[r2SCAN+rVV10 with HSE06 band edges] C2/m MnPS3(001) on C2/m NiPS3(001): valence band offset Ev(MnPS₃) − Ev(NiPS₃) = 0.271 eV, conduction band offset Ec(MnPS₃) − Ec(NiPS₃) = 0.265 eV
[r2SCAN+rVV10] W(110)/SiO₂(0001) (quartz type) (remark: this method failed a lab check: a work of adhesion's change between two substrates): work of interfacial separation per unit area = 0.320 J m⁻², work of adhesion (limited to the metal's work of cohesion) = 0.319 J m⁻², Young's contact angle = 157 deg
[r2SCAN+rVV10] P42/nmc ZrO2(100) on P42/mnm GeO2(110), fit 2: interface separation energy = 1.50 J m⁻², smallest cross-interface atomic separation = 1.81 Å, interface dipole = -2.83 eV
[r2SCAN+rVV10 with HSE06 band edges] Ag(111) on a GaSb(111)A substrate (remark: this method failed a lab check: a barrier's change between two metals on one substrate): n-type SBH = 0.379 eV, p-type SBH = 0.236 eV; vs observed: Ag on GaSb: Schottky barrier for electrons = 0.45 eV (300 K, n-type; average where reported values spread)
[r2SCAN+rVV10] MoC(101̄0)/Y₃Al₅O₁₂(110) junction: smallest cross-interface atomic separation = 1.30 Å
[r2SCAN meta-GGA] scandium gallium carbide (Sc₆Ga₂C) [Fm3̄m]: calculated band gap = 0.0 eV
[r2SCAN meta-GGA] yttrium nickel silicide (YNi₂Si₂) [I4/mmm]: bulk modulus B = 148 GPa
[a fit to the RPA's screening (on r2SCAN's bands)] Y3TaO7 [C2221]: inverse range of the dielectric screening = 1.42 Å⁻¹